Relaxed structures from a DFT study of Mn substituting for Al at the coincidence interface of NiAl(110) with two sheets of graphene

They can include metastable forms and reference structures, such as a clean host or a free molecule. Learned potentials proposed many of the starting structures, and made any amorphous part.

A periodic cell (Al53C80MnNi54, net moment 4.7 μB), relaxed in r2SCAN+rVV10 with the first 58 atoms held:
188
Lattice="8.5725 0 0 0 12.1234 0 -4.1205 0 20.717" pbc="T T T"
C -2.242 1.199 15.523
C -0.816 1.199 15.523
C 2.044 1.199 15.521
C 3.47 1.199 15.521
C -2.959 2.412 15.52
C -0.099 2.412 15.523
C 1.327 2.412 15.523
C 4.187 2.412 15.52
C -2.242 3.624 15.518
C -0.817 3.624 15.521
C 2.045 3.624 15.52
C 3.47 3.624 15.517
C -2.959 4.836 15.518
C -0.098 4.836 15.52
C 1.327 4.836 15.518
C 4.188 4.836 15.517
C -2.242 6.049 15.521
C -0.816 6.049 15.519
C 2.044 6.049 15.517
C 3.47 6.049 15.518
C -2.959 7.262 15.518
C -0.098 7.261 15.52
C 1.327 7.261 15.518
C 4.188 7.262 15.517
C -2.242 8.473 15.518
C -0.817 8.473 15.521
C 2.045 8.473 15.52
C 3.47 8.473 15.517
C -2.959 9.685 15.52
C -0.099 9.686 15.523
C 1.327 9.686 15.523
C 4.187 9.686 15.52
C -2.242 10.898 15.523
C -0.816 10.898 15.523
C 2.044 10.899 15.521
C 3.47 10.899 15.521
C -2.96 12.11 15.522
C -0.098 12.11 15.523
C 1.327 12.11 15.521
C 4.188 12.11 15.52
Al -2.02 2.006 19.077
Al 0.838 2.009 19.075
Al 3.696 2.007 19.075
Al -2.019 6.049 19.073
Al 0.839 6.049 19.079
Al 3.695 6.049 19.073
Al -2.02 10.091 19.077
Al 0.838 10.088 19.075
Al 3.696 10.09 19.075
Ni -3.449 4.03 19.255
Ni -0.593 4.028 19.253
Ni 2.267 4.027 19.254
Ni -3.449 8.068 19.255
Ni -0.593 8.07 19.253
Ni 2.267 8.07 19.254
Ni -3.45 12.11 19.255
Ni -0.588 12.11 19.254
Ni 2.263 12.11 19.255
Ni 0.671 2.007 0.475
Ni 3.53 2.007 0.474
Ni 6.388 2.007 0.475
Al 2.1 4.028 0.451
Al 4.958 4.028 0.45
Al 7.816 4.028 0.451
Ni 0.671 6.049 0.475
Ni 3.528 6.049 0.474
Ni 6.388 6.049 0.475
Al 2.1 8.069 0.451
Al 4.959 8.068 0.45
Al 7.816 8.069 0.452
Ni 0.672 10.09 0.472
Ni 3.53 10.089 0.473
Ni 6.386 10.089 0.472
Al 2.1 12.11 0.451
Al 4.959 12.11 0.452
Al 7.815 12.11 0.452
Al 2.1 2.007 2.484
Al 4.959 2.008 2.485
Al 7.816 2.004 2.487
Ni 0.67 4.027 2.468
Ni 3.529 4.027 2.467
Ni 6.388 4.028 2.468
Al 2.1 6.047 2.484
Al 4.959 6.048 2.484
Al 7.816 6.051 2.487
Ni 0.671 8.07 2.471
Ni 3.529 8.066 2.463
Ni 6.388 8.07 2.471
Al 2.104 10.089 2.481
Al 4.955 10.089 2.482
Al 7.816 10.089 2.483
Ni 0.671 12.108 2.471
Ni 3.53 12.113 2.463
Ni 6.388 12.108 2.471
Ni 0.671 2.006 4.513
Ni 3.529 2.012 4.513
Ni 6.388 2.005 4.514
Al -0.757 4.027 4.497
Al 2.098 4.027 4.497
Al 4.961 4.027 4.497
Ni 0.671 6.049 4.514
Ni 3.529 6.043 4.513
Ni 6.388 6.049 4.513
Al -0.757 8.084 4.516
Al 2.105 8.065 4.496
Al 4.954 8.065 4.496
Ni 0.69 10.089 4.497
Ni 3.529 10.089 4.516
Ni 6.37 10.089 4.498
Al -0.756 12.094 4.516
Al 2.105 12.112 4.496
Al 4.954 12.112 4.496
Ni 0.693 0.002 6.512
Ni 6.366 0.003 6.512
Al -0.756 2.01 6.53
Al 2.103 2.01 6.531
Al 4.955 2.01 6.531
Ni 0.671 4.027 6.508
Ni 3.53 4.027 6.508
Ni 6.387 4.027 6.508
Al -0.757 6.044 6.529
Al 2.103 6.043 6.532
Al 4.956 6.044 6.53
Ni 0.692 8.051 6.512
Ni 3.529 8.068 6.511
Ni 6.366 8.052 6.512
Mn -0.756 10.089 6.547
Al 2.091 10.088 6.529
Al 4.967 10.088 6.529
Ni 3.529 12.109 6.511
Ni 0.674 2.008 8.446
Ni 3.529 2.012 8.447
Ni 6.387 2.01 8.444
Ni 0.669 6.045 8.446
Ni 3.532 6.041 8.447
Ni 6.387 6.045 8.443
Ni 3.528 10.089 8.447
Ni 0.706 10.088 8.472
Ni 6.355 10.087 8.47
Al -0.757 4.026 8.631
Al 2.1 4.028 8.624
Al 4.959 4.026 8.629
Al -0.757 8.072 8.594
Al 2.107 8.058 8.631
Al 4.953 8.06 8.633
Al -0.758 12.106 8.592
Al 2.106 12.117 8.635
Al 4.954 12.117 8.632
C -1.553 0.041 12.18
C 1.309 0.041 12.177
C 2.734 0.04 12.177
C 5.595 0.04 12.182
C -0.834 1.253 12.181
C 0.59 1.253 12.179
C 3.452 1.253 12.18
C 4.876 1.253 12.182
C -1.553 2.465 12.181
C 1.309 2.465 12.18
C 2.733 2.465 12.181
C 5.596 2.465 12.182
C -0.834 3.677 12.179
C 0.59 3.677 12.18
C 3.452 3.677 12.18
C 4.877 3.677 12.179
C -1.553 4.89 12.181
C 1.309 4.89 12.178
C 2.733 4.89 12.178
C 5.595 4.89 12.181
C -0.834 6.102 12.181
C 0.59 6.102 12.177
C 3.453 6.102 12.178
C 4.876 6.102 12.181
C -1.553 7.314 12.179
C 1.309 7.314 12.177
C 2.733 7.314 12.177
C 5.595 7.314 12.18
C -0.834 8.527 12.176
C 0.59 8.527 12.177
C 3.452 8.527 12.179
C 4.877 8.527 12.178
C -1.553 9.739 12.177
C 1.309 9.739 12.177
C 2.733 9.739 12.179
C 5.596 9.739 12.18
C -0.834 10.951 12.178
C 0.59 10.951 12.177
C 3.452 10.951 12.18
C 4.876 10.951 12.181

A periodic cell (Al53C80MnNi54, net moment 4.7 μB), relaxed in r2SCAN+rVV10 with the first 58 atoms held:
188
Lattice="8.5725 0 0 0 12.1234 0 -4.1205 0 20.717" pbc="T T T"
C -2.242 1.199 15.523
C -0.816 1.199 15.523
C 2.044 1.199 15.521
C 3.47 1.199 15.521
C -2.959 2.412 15.52
C -0.099 2.412 15.523
C 1.327 2.412 15.523
C 4.187 2.412 15.52
C -2.242 3.624 15.518
C -0.817 3.624 15.521
C 2.045 3.624 15.52
C 3.47 3.624 15.517
C -2.959 4.836 15.518
C -0.098 4.836 15.52
C 1.327 4.836 15.518
C 4.188 4.836 15.517
C -2.242 6.049 15.521
C -0.816 6.049 15.519
C 2.044 6.049 15.517
C 3.47 6.049 15.518
C -2.959 7.262 15.518
C -0.098 7.261 15.52
C 1.327 7.261 15.518
C 4.188 7.262 15.517
C -2.242 8.473 15.518
C -0.817 8.473 15.521
C 2.045 8.473 15.52
C 3.47 8.473 15.517
C -2.959 9.685 15.52
C -0.099 9.686 15.523
C 1.327 9.686 15.523
C 4.187 9.686 15.52
C -2.242 10.898 15.523
C -0.816 10.898 15.523
C 2.044 10.899 15.521
C 3.47 10.899 15.521
C -2.96 12.11 15.522
C -0.098 12.11 15.523
C 1.327 12.11 15.521
C 4.188 12.11 15.52
Al -2.02 2.006 19.077
Al 0.838 2.009 19.075
Al 3.696 2.007 19.075
Al -2.019 6.049 19.073
Al 0.839 6.049 19.079
Al 3.695 6.049 19.073
Al -2.02 10.091 19.077
Al 0.838 10.088 19.075
Al 3.696 10.09 19.075
Ni -3.449 4.03 19.255
Ni -0.593 4.028 19.253
Ni 2.267 4.027 19.254
Ni -3.449 8.068 19.255
Ni -0.593 8.07 19.253
Ni 2.267 8.07 19.254
Ni -3.45 12.11 19.255
Ni -0.588 12.11 19.254
Ni 2.263 12.11 19.255
Ni 0.672 2.007 0.474
Ni 3.53 2.007 0.476
Ni 6.386 2.007 0.476
Al 2.101 4.028 0.451
Al 4.958 4.028 0.451
Al 7.815 4.028 0.452
Ni 0.672 6.049 0.474
Ni 3.529 6.049 0.475
Ni 6.387 6.049 0.475
Al 2.102 8.069 0.451
Al 4.958 8.069 0.452
Al 7.814 8.069 0.451
Ni 0.671 10.09 0.474
Ni 3.529 10.09 0.472
Ni 6.387 10.089 0.472
Al 2.102 12.11 0.451
Al 4.958 12.11 0.454
Al 7.814 12.111 0.451
Al 2.101 2.008 2.485
Al 4.958 2.004 2.488
Al 7.815 2.008 2.485
Ni 0.672 4.028 2.468
Ni 3.531 4.028 2.468
Ni 6.385 4.028 2.468
Al 2.101 6.048 2.485
Al 7.815 6.048 2.485
Al 4.958 6.052 2.487
Ni 0.671 8.066 2.463
Ni 3.53 8.07 2.471
Ni 6.385 8.07 2.471
Al 2.097 10.089 2.482
Al 4.958 10.089 2.484
Al 7.819 10.09 2.482
Ni 0.672 12.113 2.463
Ni 3.53 12.109 2.472
Ni 6.386 12.109 2.472
Ni 0.672 2.012 4.514
Ni 3.53 2.006 4.514
Ni 6.386 2.006 4.514
Al -0.76 4.028 4.497
Al 2.103 4.028 4.498
Al 4.958 4.028 4.498
Ni 0.672 6.043 4.514
Ni 3.53 6.049 4.514
Ni 6.385 6.049 4.514
Al -0.753 8.066 4.496
Al 2.096 8.066 4.497
Al 4.958 8.084 4.516
Ni 0.672 10.089 4.516
Ni 3.511 10.089 4.498
Ni 6.404 10.09 4.499
Al -0.752 12.113 4.497
Al 2.096 12.113 4.496
Al 4.958 12.095 4.517
Ni 3.508 0.003 6.513
Ni 6.407 0.003 6.512
Al -0.754 2.01 6.532
Al 2.098 2.011 6.531
Al 4.958 2.011 6.531
Ni 0.671 4.028 6.509
Ni 3.53 4.028 6.509
Ni 6.386 4.027 6.509
Al -0.755 6.044 6.531
Al 2.098 6.044 6.533
Al 4.958 6.044 6.53
Ni 0.671 8.069 6.512
Ni 3.509 8.052 6.512
Ni 6.407 8.052 6.513
Al -0.766 10.09 6.531
Al 2.11 10.089 6.53
Mn 4.957 10.089 6.547
Ni 0.673 12.11 6.512
Ni 0.674 2.013 8.448
Ni 3.527 2.008 8.446
Ni 6.386 2.011 8.445
Ni 0.668 6.042 8.449
Ni 3.532 6.046 8.447
Ni 6.387 6.046 8.444
Ni 0.673 10.09 8.45
Ni 3.496 10.09 8.473
Ni 6.418 10.087 8.472
Al -0.759 4.026 8.63
Al 2.102 4.029 8.625
Al 4.958 4.027 8.632
Al -0.752 8.062 8.636
Al 2.095 8.058 8.631
Al 4.958 8.072 8.596
Al -0.753 12.118 8.632
Al 2.095 12.118 8.637
Al 4.959 12.107 8.594
C -0.837 1.209 12.184
C 0.587 1.21 12.182
C 3.449 1.21 12.181
C 4.874 1.21 12.183
C -1.556 2.421 12.183
C 1.306 2.421 12.182
C 2.73 2.421 12.182
C 5.593 2.421 12.183
C -0.837 3.634 12.181
C 0.588 3.634 12.181
C 3.449 3.634 12.182
C 4.874 3.634 12.18
C -1.556 4.847 12.182
C 1.306 4.846 12.18
C 2.731 4.846 12.179
C 5.592 4.847 12.182
C -0.837 6.058 12.184
C 0.587 6.058 12.179
C 3.45 6.058 12.179
C 4.873 6.059 12.182
C -1.556 7.27 12.181
C 1.306 7.271 12.179
C 2.731 7.271 12.178
C 5.592 7.27 12.181
C -0.837 8.483 12.18
C 0.588 8.483 12.181
C 3.449 8.483 12.18
C 4.874 8.483 12.178
C -1.556 9.696 12.181
C 1.306 9.696 12.181
C 2.73 9.696 12.18
C 5.593 9.696 12.18
C -0.837 10.908 12.184
C 0.587 10.907 12.181
C 3.449 10.907 12.18
C 4.874 10.908 12.181
C -1.555 12.12 12.183
C 1.306 12.12 12.18
C 2.731 12.12 12.179
C 5.592 12.12 12.182

A periodic cell (Al53C80MnNi54, net moment 4.9 μB), relaxed in r2SCAN+rVV10 with the first 58 atoms held:
188
Lattice="8.5725 0 0 0 12.1234 0 -4.1205 0 20.717" pbc="T T T"
C -2.242 1.199 15.523
C -0.816 1.199 15.523
C 2.044 1.199 15.521
C 3.47 1.199 15.521
C -2.959 2.412 15.52
C -0.099 2.412 15.523
C 1.327 2.412 15.523
C 4.187 2.412 15.52
C -2.242 3.624 15.518
C -0.817 3.624 15.521
C 2.045 3.624 15.52
C 3.47 3.624 15.517
C -2.959 4.836 15.518
C -0.098 4.836 15.52
C 1.327 4.836 15.518
C 4.188 4.836 15.517
C -2.242 6.049 15.521
C -0.816 6.049 15.519
C 2.044 6.049 15.517
C 3.47 6.049 15.518
C -2.959 7.262 15.518
C -0.098 7.261 15.52
C 1.327 7.261 15.518
C 4.188 7.262 15.517
C -2.242 8.473 15.518
C -0.817 8.473 15.521
C 2.045 8.473 15.52
C 3.47 8.473 15.517
C -2.959 9.685 15.52
C -0.099 9.686 15.523
C 1.327 9.686 15.523
C 4.187 9.686 15.52
C -2.242 10.898 15.523
C -0.816 10.898 15.523
C 2.044 10.899 15.521
C 3.47 10.899 15.521
C -2.96 12.11 15.522
C -0.098 12.11 15.523
C 1.327 12.11 15.521
C 4.188 12.11 15.52
Al -2.02 2.006 19.077
Al 0.838 2.009 19.075
Al 3.696 2.007 19.075
Al -2.019 6.049 19.073
Al 0.839 6.049 19.079
Al 3.695 6.049 19.073
Al -2.02 10.091 19.077
Al 0.838 10.088 19.075
Al 3.696 10.09 19.075
Ni -3.449 4.03 19.255
Ni -0.593 4.028 19.253
Ni 2.267 4.027 19.254
Ni -3.449 8.068 19.255
Ni -0.593 8.07 19.253
Ni 2.267 8.07 19.254
Ni -3.45 12.11 19.255
Ni -0.588 12.11 19.254
Ni 2.263 12.11 19.255
Al 4.958 8.069 0.45
Ni 0.672 2.01 0.475
Ni 3.53 2.008 0.477
Ni 6.386 2.008 0.476
Al 2.101 4.029 0.454
Al 4.958 4.029 0.452
Al 7.815 4.029 0.454
Ni 0.672 6.048 0.474
Ni 3.529 6.049 0.476
Ni 6.387 6.049 0.476
Al 2.101 8.069 0.451
Al 7.816 8.069 0.451
Ni 0.672 10.091 0.472
Ni 3.529 10.09 0.47
Ni 6.387 10.09 0.47
Al 2.101 12.112 0.45
Al 4.958 12.111 0.452
Al 7.815 12.112 0.451
Al 2.104 2.01 2.488
Al 4.958 2.009 2.489
Al 7.812 2.01 2.488
Ni 0.672 4.029 2.473
Ni 3.533 4.03 2.474
Ni 6.383 4.03 2.474
Al 2.104 6.049 2.488
Al 7.813 6.048 2.488
Al 4.958 6.05 2.488
Ni 0.672 8.068 2.464
Ni 3.531 8.072 2.466
Ni 6.386 8.072 2.466
Al 2.099 10.091 2.481
Al 4.958 10.091 2.481
Al 7.817 10.091 2.481
Ni 0.672 12.115 2.464
Ni 3.53 12.11 2.466
Ni 6.386 12.11 2.466
Ni 0.672 2.013 4.511
Ni 3.538 2.011 4.526
Ni 6.378 2.011 4.526
Al -0.761 4.03 4.507
Al 2.105 4.03 4.507
Al 4.958 4.03 4.513
Ni 0.672 6.049 4.511
Ni 3.538 6.05 4.526
Ni 6.378 6.05 4.526
Al -0.756 8.07 4.491
Al 2.1 8.07 4.492
Al 4.958 8.072 4.497
Ni 0.672 10.092 4.513
Ni 3.526 10.092 4.507
Ni 6.391 10.092 4.507
Al -0.756 12.114 4.492
Al 2.1 12.114 4.492
Al 4.958 12.112 4.498
Al -0.751 2.008 6.52
Al 2.095 2.009 6.519
Ni 0.671 4.031 6.519
Ni 3.534 4.031 6.536
Ni 6.383 4.031 6.536
Al -0.751 6.053 6.518
Al 2.095 6.053 6.52
Ni 0.671 8.075 6.505
Ni 3.525 8.076 6.498
Ni 6.392 8.076 6.498
Al -0.758 10.093 6.524
Al 2.102 10.092 6.523
Al 4.958 10.093 6.519
Ni 0.673 12.11 6.505
Ni 3.524 12.109 6.499
Ni 6.392 12.109 6.499
Al 4.958 2.012 6.567
Al 4.958 6.05 6.566
Ni 0.673 2.002 8.442
Ni 3.47 1.977 8.441
Ni 6.446 1.979 8.441
Ni 0.669 6.06 8.442
Ni 3.473 6.085 8.442
Ni 6.446 6.086 8.439
Ni 0.674 10.094 8.435
Ni 3.537 10.094 8.435
Ni 6.378 10.091 8.434
Al -0.76 4.03 8.638
Al 2.104 4.033 8.634
Al -0.752 8.092 8.629
Al 2.096 8.089 8.624
Al 4.958 8.068 8.618
Al -0.753 12.095 8.625
Al 2.096 12.095 8.63
Al 4.96 12.119 8.616
Mn 4.959 4.031 8.733
C -0.855 1.177 12.179
C 0.57 1.177 12.178
C 3.432 1.177 12.175
C 4.856 1.177 12.174
C -1.573 2.389 12.171
C 1.289 2.389 12.174
C 2.712 2.389 12.171
C 5.575 2.388 12.165
C -0.855 3.602 12.169
C 0.57 3.602 12.171
C 3.431 3.601 12.163
C 4.856 3.601 12.155
C -1.573 4.815 12.167
C 1.288 4.814 12.171
C 2.713 4.814 12.167
C 5.575 4.815 12.159
C -0.854 6.027 12.175
C 0.569 6.027 12.173
C 3.432 6.027 12.169
C 4.855 6.027 12.168
C -1.573 7.238 12.176
C 1.288 7.239 12.176
C 2.713 7.239 12.175
C 5.575 7.239 12.175
C -0.855 8.451 12.179
C 0.57 8.451 12.18
C 3.431 8.451 12.18
C 4.856 8.451 12.178
C -1.574 9.664 12.183
C 1.289 9.664 12.183
C 2.713 9.664 12.183
C 5.575 9.664 12.184
C -0.855 10.875 12.184
C 0.57 10.875 12.182
C 3.432 10.875 12.182
C 4.856 10.875 12.184
C -1.573 12.088 12.181
C 1.288 12.088 12.18
C 2.713 12.088 12.178
C 5.574 12.088 12.181

A periodic cell (Al53C80MnNi54, net moment 4.7 μB), relaxed in r2SCAN+rVV10 with the first 58 atoms held:
188
Lattice="8.5725 0 0 0 12.1234 0 -4.1205 0 20.717" pbc="T T T"
C -2.242 1.199 15.523
C -0.816 1.199 15.523
C 2.044 1.199 15.521
C 3.47 1.199 15.521
C -2.959 2.412 15.52
C -0.099 2.412 15.523
C 1.327 2.412 15.523
C 4.187 2.412 15.52
C -2.242 3.624 15.518
C -0.817 3.624 15.521
C 2.045 3.624 15.52
C 3.47 3.624 15.517
C -2.959 4.836 15.518
C -0.098 4.836 15.52
C 1.327 4.836 15.518
C 4.188 4.836 15.517
C -2.242 6.049 15.521
C -0.816 6.049 15.519
C 2.044 6.049 15.517
C 3.47 6.049 15.518
C -2.959 7.262 15.518
C -0.098 7.261 15.52
C 1.327 7.261 15.518
C 4.188 7.262 15.517
C -2.242 8.473 15.518
C -0.817 8.473 15.521
C 2.045 8.473 15.52
C 3.47 8.473 15.517
C -2.959 9.685 15.52
C -0.099 9.686 15.523
C 1.327 9.686 15.523
C 4.187 9.686 15.52
C -2.242 10.898 15.523
C -0.816 10.898 15.523
C 2.044 10.899 15.521
C 3.47 10.899 15.521
C -2.96 12.11 15.522
C -0.098 12.11 15.523
C 1.327 12.11 15.521
C 4.188 12.11 15.52
Al -2.02 2.006 19.077
Al 0.838 2.009 19.075
Al 3.696 2.007 19.075
Al -2.019 6.049 19.073
Al 0.839 6.049 19.079
Al 3.695 6.049 19.073
Al -2.02 10.091 19.077
Al 0.838 10.088 19.075
Al 3.696 10.09 19.075
Ni -3.449 4.03 19.255
Ni -0.593 4.028 19.253
Ni 2.267 4.027 19.254
Ni -3.449 8.068 19.255
Ni -0.593 8.07 19.253
Ni 2.267 8.07 19.254
Ni -3.45 12.11 19.255
Ni -0.588 12.11 19.254
Ni 2.263 12.11 19.255
Ni 0.672 2.008 0.476
Ni 3.529 2.008 0.476
Ni 6.386 2.008 0.474
Al 2.101 4.028 0.452
Al 4.957 4.028 0.45
Al 7.816 4.028 0.451
Ni 0.671 6.049 0.471
Ni 3.529 6.049 0.472
Ni 6.388 6.049 0.473
Al 2.101 8.069 0.452
Al 4.957 8.069 0.45
Al 7.816 8.07 0.451
Ni 0.672 10.09 0.476
Ni 3.529 10.089 0.476
Ni 6.387 10.09 0.474
Al 2.101 12.111 0.451
Al 4.958 12.11 0.453
Al 7.815 12.111 0.451
Al 2.101 2.011 2.488
Al 4.957 2.007 2.485
Al 7.816 2.007 2.485
Ni 0.673 4.03 2.471
Ni 3.528 4.03 2.471
Ni 6.386 4.026 2.463
Al 2.1 6.049 2.483
Al 4.962 6.049 2.481
Al 7.812 6.049 2.481
Ni 0.673 8.068 2.471
Ni 3.528 8.068 2.471
Ni 6.387 8.072 2.463
Al 2.1 10.087 2.488
Al 4.957 10.091 2.485
Al 7.816 10.091 2.485
Ni 0.673 12.111 2.468
Ni 3.527 12.111 2.469
Ni 6.387 12.111 2.468
Ni 0.673 2.009 4.514
Ni 3.528 2.009 4.514
Ni 6.387 2.003 4.514
Al -0.761 4.026 4.496
Al 2.101 4.044 4.516
Al 4.962 4.026 4.496
Ni 0.654 6.049 4.497
Ni 3.547 6.05 4.497
Ni 6.387 6.049 4.516
Al -0.761 8.072 4.496
Al 2.101 8.055 4.516
Al 4.962 8.073 4.496
Ni 0.673 10.089 4.514
Ni 3.528 10.089 4.514
Ni 6.387 10.095 4.514
Al -0.754 12.111 4.497
Al 2.1 12.111 4.498
Al 4.956 12.111 4.498
Al -0.76 2.005 6.531
Al 2.1 2.004 6.53
Al 4.961 2.004 6.532
Ni 0.652 4.013 6.512
Ni 3.55 4.012 6.512
Ni 6.386 4.029 6.512
Al -0.748 6.049 6.531
Mn 2.101 6.049 6.546
Al 4.948 6.05 6.528
Ni 0.652 8.087 6.512
Ni 3.55 8.086 6.512
Ni 6.387 8.07 6.512
Al -0.76 10.094 6.531
Al 2.1 10.094 6.53
Al 4.961 10.094 6.532
Ni 0.671 12.111 6.509
Ni 3.529 12.111 6.509
Ni 6.388 12.111 6.509
Ni 0.67 2.005 8.446
Ni 3.529 2.008 8.445
Ni 6.388 2.001 8.448
Ni 6.383 6.049 8.448
Ni 0.67 10.094 8.446
Ni 3.529 10.091 8.445
Ni 6.389 10.098 8.448
Ni 0.643 6.05 8.472
Ni 3.562 6.049 8.469
Al -0.762 4.023 8.63
Al 2.1 4.031 8.595
Al 4.963 4.02 8.635
Al -0.762 8.076 8.63
Al 2.1 8.068 8.595
Al 4.963 8.079 8.635
Al -0.756 12.111 8.631
Al 2.102 12.111 8.63
Al 4.955 12.111 8.626
C -2.265 1.172 12.183
C 0.597 1.172 12.183
C 2.021 1.172 12.185
C 4.883 1.172 12.184
C -1.546 2.383 12.182
C -0.122 2.383 12.183
C 2.74 2.383 12.183
C 4.164 2.383 12.183
C -2.265 3.596 12.181
C 0.596 3.596 12.181
C 2.021 3.596 12.18
C 4.883 3.596 12.18
C -1.547 4.808 12.179
C -0.122 4.808 12.179
C 2.74 4.809 12.18
C 4.164 4.809 12.181
C -2.266 6.021 12.179
C 0.597 6.021 12.177
C 2.021 6.021 12.18
C 4.883 6.021 12.183
C -1.547 7.233 12.179
C -0.122 7.233 12.179
C 2.74 7.233 12.18
C 4.164 7.232 12.181
C -2.265 8.445 12.181
C 0.596 8.445 12.181
C 2.021 8.445 12.18
C 4.883 8.445 12.18
C -1.546 9.658 12.182
C -0.122 9.658 12.183
C 2.74 9.658 12.183
C 4.164 9.658 12.183
C -2.265 10.87 12.182
C 0.597 10.87 12.182
C 2.021 10.87 12.185
C 4.883 10.87 12.184
C -1.547 12.082 12.181
C -0.122 12.082 12.181
C 2.739 12.082 12.184
C 4.164 12.082 12.185

A periodic cell (Al53C80MnNi54, net moment 4.9 μB), relaxed in r2SCAN+rVV10 with the first 58 atoms held:
188
Lattice="8.5725 0 0 0 12.1234 0 -4.1205 0 20.717" pbc="T T T"
C -2.242 1.199 15.523
C -0.816 1.199 15.523
C 2.044 1.199 15.521
C 3.47 1.199 15.521
C -2.959 2.412 15.52
C -0.099 2.412 15.523
C 1.327 2.412 15.523
C 4.187 2.412 15.52
C -2.242 3.624 15.518
C -0.817 3.624 15.521
C 2.045 3.624 15.52
C 3.47 3.624 15.517
C -2.959 4.836 15.518
C -0.098 4.836 15.52
C 1.327 4.836 15.518
C 4.188 4.836 15.517
C -2.242 6.049 15.521
C -0.816 6.049 15.519
C 2.044 6.049 15.517
C 3.47 6.049 15.518
C -2.959 7.262 15.518
C -0.098 7.261 15.52
C 1.327 7.261 15.518
C 4.188 7.262 15.517
C -2.242 8.473 15.518
C -0.817 8.473 15.521
C 2.045 8.473 15.52
C 3.47 8.473 15.517
C -2.959 9.685 15.52
C -0.099 9.686 15.523
C 1.327 9.686 15.523
C 4.187 9.686 15.52
C -2.242 10.898 15.523
C -0.816 10.898 15.523
C 2.044 10.899 15.521
C 3.47 10.899 15.521
C -2.96 12.11 15.522
C -0.098 12.11 15.523
C 1.327 12.11 15.521
C 4.188 12.11 15.52
Al -2.02 2.006 19.077
Al 0.838 2.009 19.075
Al 3.696 2.007 19.075
Al -2.019 6.049 19.073
Al 0.839 6.049 19.079
Al 3.695 6.049 19.073
Al -2.02 10.091 19.077
Al 0.838 10.088 19.075
Al 3.696 10.09 19.075
Ni -3.449 4.03 19.255
Ni -0.593 4.028 19.253
Ni 2.267 4.027 19.254
Ni -3.449 8.068 19.255
Ni -0.593 8.07 19.253
Ni 2.267 8.07 19.254
Ni -3.45 12.11 19.255
Ni -0.588 12.11 19.254
Ni 2.263 12.11 19.255
Ni 0.672 2.007 0.477
Ni 3.529 2.007 0.477
Ni 6.387 2.009 0.475
Al 2.101 4.027 0.453
Al 4.957 4.028 0.454
Al 7.816 4.027 0.455
Ni 0.673 6.048 0.476
Ni 3.528 6.048 0.476
Ni 6.388 6.046 0.475
Al 2.101 8.069 0.451
Al 4.958 8.067 0.45
Al 7.816 8.068 0.451
Ni 0.671 10.089 0.47
Ni 3.53 10.089 0.47
Ni 6.387 10.089 0.473
Al 2.101 12.11 0.45
Al 4.958 12.111 0.452
Al 7.815 12.111 0.451
Al 2.1 2.006 2.489
Al 4.955 2.008 2.489
Al 7.818 2.008 2.488
Ni 0.675 4.027 2.475
Ni 3.526 4.027 2.475
Ni 6.387 4.027 2.473
Al 2.1 6.048 2.489
Al 4.955 6.046 2.488
Al 7.819 6.046 2.488
Ni 0.673 8.07 2.466
Ni 3.528 8.07 2.466
Ni 6.387 8.065 2.464
Al 2.1 10.088 2.481
Al 4.96 10.088 2.481
Al 7.814 10.088 2.481
Ni 0.673 12.107 2.466
Ni 3.528 12.107 2.466
Ni 6.387 12.112 2.464
Ni 0.681 2.007 4.527
Ni 3.52 2.007 4.527
Ni 6.387 2.007 4.511
Al -0.753 4.026 4.507
Al 2.101 4.026 4.514
Al 4.954 4.026 4.508
Ni 0.681 6.045 4.527
Ni 3.52 6.045 4.527
Ni 6.387 6.044 4.511
Al -0.758 8.065 4.492
Al 2.1 8.067 4.498
Al 4.959 8.065 4.492
Ni 0.668 10.088 4.507
Ni 3.533 10.087 4.507
Ni 6.387 10.087 4.513
Al -0.758 12.11 4.492
Al 2.1 12.107 4.498
Al 4.958 12.11 4.492
Al -0.763 2.002 6.52
Al 4.963 2.002 6.52
Ni 0.675 4.025 6.537
Ni 3.526 4.025 6.537
Ni 6.387 4.025 6.52
Al -0.763 6.048 6.519
Al 4.964 6.048 6.519
Ni 0.667 8.07 6.499
Ni 3.534 8.07 6.499
Ni 6.387 8.069 6.506
Al -0.755 10.087 6.525
Al 2.1 10.086 6.519
Al 4.956 10.087 6.524
Ni 0.668 12.103 6.499
Ni 3.534 12.103 6.499
Ni 6.387 12.104 6.505
Al 2.1 2.006 6.567
Al 2.1 6.044 6.569
Ni 0.614 1.969 8.442
Ni 3.587 1.969 8.442
Ni 6.386 1.997 8.441
Ni 0.61 6.078 8.444
Ni 3.591 6.079 8.443
Ni 6.387 6.053 8.44
Ni 0.683 10.087 8.436
Ni 3.518 10.087 8.436
Ni 6.387 10.085 8.434
Al -0.754 4.023 8.639
Al 4.955 4.024 8.639
Al -0.762 8.085 8.629
Al 2.101 8.059 8.614
Al 4.963 8.085 8.629
Al -0.764 12.088 8.626
Al 2.1 12.112 8.619
Al 4.965 12.088 8.627
Mn 2.101 4.026 8.73
C -1.531 0.005 12.182
C 1.33 0.004 12.177
C 2.755 0.004 12.177
C 5.616 0.005 12.182
C -0.813 1.217 12.178
C 0.611 1.217 12.173
C 3.474 1.217 12.173
C 4.898 1.217 12.177
C -1.532 2.429 12.174
C 1.33 2.429 12.166
C 2.755 2.429 12.166
C 5.617 2.429 12.174
C -0.813 3.641 12.168
C 0.611 3.641 12.163
C 3.474 3.641 12.163
C 4.899 3.641 12.167
C -1.531 4.854 12.171
C 1.33 4.854 12.159
C 2.755 4.854 12.157
C 5.617 4.855 12.171
C -0.812 6.066 12.174
C 0.611 6.067 12.166
C 3.474 6.067 12.166
C 4.898 6.066 12.174
C -1.531 7.278 12.178
C 1.33 7.279 12.173
C 2.755 7.279 12.172
C 5.617 7.278 12.178
C -0.813 8.491 12.18
C 0.612 8.491 12.18
C 3.473 8.491 12.18
C 4.898 8.491 12.179
C -1.532 9.704 12.184
C 1.331 9.704 12.182
C 2.754 9.704 12.182
C 5.617 9.704 12.184
C -0.813 10.915 12.184
C 0.612 10.915 12.182
C 3.474 10.915 12.182
C 4.898 10.915 12.184
